ordered Fe₂CoSi₀.₅Ge₀.₅ (space group P-4m2), superlattice with a 1 + 1 repeat
functional: OFR2
reflectance at 589 nm: 63.46 %
refractive index at 589 nm: 3.254
extinction coefficient at 589 nm: 4.186
refractive index at 193 nm: 1.995
extinction coefficient at 193 nm: 2.001

YPdAsP (space group P4/nmm)
functional: GGA-PBEsol
density of states within about 0.4 eV of the Fermi level: 0.669 states/eV per atom
shear modulus (Hill average): 43.27 GPa
Young's modulus (Hill average): 113.8 GPa
elastic constant C11: 154.0 GPa
elastic constant C12: 78.50 GPa
elastic constant C13: 73.79 GPa